Computed values

We ran r2SCAN+rVV10 on the reaction O-W(NtBu)2(NMe2)* + OH → O-W(NtBu)2(OH)* + NMe2 (ligand's substitution by a radical; following O-H* + W(NtBu)2(NMe2)2 → O-W(NtBu)2(NMe2)* + HNMe2; the grafted W is bonded to one O of the surface) on α-cristobalite SiO2(101) with 4.9 single silanols per nm² (1.63 nm² cell) and found that its Bader net atomic charge on the reacting W atom, transition state is 2.65 e, its Bader net atomic charge on the reacting N atom, transition state is -0.85 e and its Bader net atomic charge on the reacting O atom, transition state is -1.16 e.